compound & symmetry & case & functional & remark & result \\
\hline
OH-terminated α-cristobalite SiO$_2$(101) with 4.9 single Si-OH groups per nm² & - & band of the Si-O stretch of O bonded to Mo and Si (one mode per cell) at the reacting site after the step O-H* + Mo(NtBu)2(NMe2)2 → O-Mo(NtBu)2(NMe2)* + HNMe2, simulation cell of 1.6 nm² & r2SCAN+rVV10 & such values missed their lab check in r2SCAN+rVV10; the product may have lower forms & harmonic wavenumber 1060 cm-1; harmonic wavenumber with D in place of H 1054 cm-1 \\
Ta$_2$Si & I4/mcm, tetragonal & V_TaV_Si & DFT-r2SCAN & not checked against measurements & migration volume (in the basal plane) -1.2 Å³; Vineyard attempt frequency (in the basal plane) 80 THz; magnitude of the saddle's imaginary frequency (in the basal plane) 3.7 THz \\
amorphous 5:1:6 indium-gallium-zinc oxide & - & O atom (neighbours Ga at 1.88 Å (which has 4 O), Zn at 2.02 Å (4 O), In at 2.15 Å (6 O), Zn at 2.19 Å (5 O)), non-defective cell, melt-quench realization 2, spectrum broadened by 1 eV, photon energies calibrated using the experimental ZnO peak & r2SCAN with a full core hole & not checked against measurements; a learned potential made the glass & peak cross-section of the O K-edge absorption (1st of 2 peaks) 1.13 Mb; peak cross-section of the O K-edge absorption (2nd of 2 peaks) 0.90 Mb \\
melt-quenched amorphous InGaZnO$_4$ (quench rate 3 K/ps) & - & Ga atom (bonded to 4 O; to 5 O without the defect; 2.53 Å from the defect) at an O vacancy (charge +2; the missing O was bonded to 1 In, 2 Ga and 1 Zn; nearest metals In at 2.2 Å, Zn at 2.4 Å, Ga at 2.5 Å, Ga at 2.8 Å and In at 3.1 Å) & DFT-r2SCAN & such values missed their lab check; a learned potential made the glass & quadrupole coupling C_Q of ⁷¹Ga 17.9 MHz; field-gradient asymmetry η 0.27 \\
LiNbO$_3$ & R3c, rhombohedral & structure type LiNbO$_3$, tensile axis ∥ [10$\bar{1}$0], other σ$_{ij}$ = 0 & DFT-r2SCAN & - & lowest phonon frequency (over a small supercell's wavevectors without the translations, negative if imaginary, at 8.8% tensile strain) 2.73 THz \\
SiH$_3$⁺ formation from gas-phase SiH$_4$ (e⁻ + SiH$_4$ → SiH$_3$⁺ + H + 2e⁻) & - & - & ωB97M-V//ωB97X-D3(BJ) & not checked against measurements & thermochemical threshold energy at 0 K 11.89 eV \\
pristine Ru(0001) & - & reaction HfCp(OMe)3 → Hf(C5H5)(OMe)2* + OMe* (HfCp(OMe)3 = (cyclopentadienyl)trimethoxohafnium) at a full inhibitor layer of butanethiol (bound by BuSH → C4H9S* + ½ H2; 5.7 per nm²), less one molecule per cell,, A = 1.57 nm², P = 10 Pa & transition-state theory on optB88-vdW//r2SCAN+rVV10 & not checked against measurements; from a constrained structure, not a true saddle; the final products' energy is unknown; with estimated vibrations & log10 of the net rate per site in s⁻¹, ignoring competing reactions (150 °C) -38.8; log10 of the net rate per site in s⁻¹, ignoring competing reactions (250 °C) -32.5; log10 of the net rate per site in s⁻¹, ignoring competing reactions (350 °C) -28.1 \\
non-crystalline Al$_2$O$_3$ with 7.2 surface OH groups per square nanometer & - & reaction [C5HF6O2]* + MoCl5 → Cl* + [C5HF6O2]MoCl4* at a full inhibitor layer of hexafluoroacetylacetone (enol) (bound by Hhfac + OH* → C5HO2F6* + H2O; 2.7 per nm²), A = 1.11 nm², P = 10 Pa & transition-state theory on rev-vdW-DF2//r2SCAN+rVV10 & not checked against measurements; from a constrained structure, not a true saddle; one patch of a glass that a learned potential made; the slab has a lower form; with estimated vibrations & log10 of the rate constant of the reaction from the adsorbed state in s⁻¹ (400 °C) -17.0 \\
interstitial H in a stack of monoclinic HfO2(001) between Ti3AlC(001) electrodes & - & 4.1 Å inside the electrode from interface 1, 7.5×10¹³ per cm² & DFT-HSE06 & one site in one model; run without spin & Bader charge of the H atom -0.91 e \\
Au 6-mer on clean Ge(100) reconstructed p(2×2) with buckled dimers & - & - & r2SCAN+rVV10 & this method missed its lab check; reactions weren't searched for, so a lower one may exist & energy of a form that breaks surface bonds, relative to the lowest intact form -0.59 eV \\
gaseous Y(SiH3)3⁺ & - & doublet, rearranged, cation of: tris(silyl)yttrium & ωB97X-D3(BJ) & - & shortest Y-Si distance 2.792 Å \\
CHF$_3$ adsorbate on a bare β-Si$_3$N$_4$(0001) slab & - & not dissociated, surface concentration 0.67E14 cm-2 & r2SCAN+rVV10 & the surface is metastable, as it has a lower form; at best metastable, as a reacted form is lower in r2SCAN+rVV10 & deformation energy of the surface 0.21 eV; deformation energy of the adsorbate 0.62 eV; interaction energy of the deformed adsorbate and surface -1.78 eV; nonlocal dispersion term of the adsorption energy -0.22 eV; zero-point energy change on adsorption 0.01 eV; highest harmonic wavenumber of the adsorbate 3184 cm-1 \\
bare wurtzite ZnO(10-10) & - & ordered monolayer of the thiol C8H18S (R-SH → RS* + H*, R = octyl, H* on a surface anion) & BEEF-vdW on rev-vdW-DF2 geometries & not checked against measurements; a small difference, which magnifies errors & reaction energy per added molecule (on going from 2.98 to 3.98 per nm², negative if favourable) -1.7 eV; reaction energy per added molecule (on going from 3.98 to 4.47 per nm², negative if favourable) -1.8 eV \\
polar orthorhombic (Pca21) HfO2 with Ca on 6.25% of the cation sites and Mo on 6.25% of the cation sites & - & stress-free, one quasi-random Hf28Ca2Mo2O64 cell, uniform polarization reversal with oxygen crossing the cation planes, through Pbcm & DFT-PBEsol & not checked against measurements & switching barrier 146.1 meV per formula unit; energy of the reversed state relative to the start, with the dopants left in place 2.3 meV per formula unit; spontaneous polarization (half the charge switched along c) 68.0 μC/cm² \\
gas-phase electron-impact dissociative ionization BiH + e⁻ → H⁺ + Bi + 2e⁻ & - & - & B2GP-PLYP-D3(BJ)//ωB97X-D3(BJ) & not checked against measurements & thermochemical threshold energy at 0 K 15.70 eV \\
amorphous In-Ga-Zn oxide (In:Ga:Zn = 1:3:2) & - & Zn atom (neighbours O at 1.90, 1.91, 2.05 and 2.11 Å; nearest metal Ga at 2.69 Å; 1.44 Å from the defect) at an O vacancy (charge +1; the missing O was bonded to 2 Ga and 2 Zn; nearest metals Zn at 1.4 Å, Ga at 1.8 Å, Zn at 2.3 Å, Ga at 2.3 Å and Ga at 3.4 Å) & LAK on r2SCAN geometries & not checked against measurements; a learned potential made the glass; the isotropic part lacks core polarization; this form is never the stable one in HSE06 & isotropic ⁶⁷Zn hyperfine coupling 47.4 MHz; principal ⁶⁷Zn hyperfine value (smallest in size) 37.0 MHz; principal ⁶⁷Zn hyperfine value (middle in size) 41.2 MHz; principal ⁶⁷Zn hyperfine value (largest in size) 64.0 MHz \\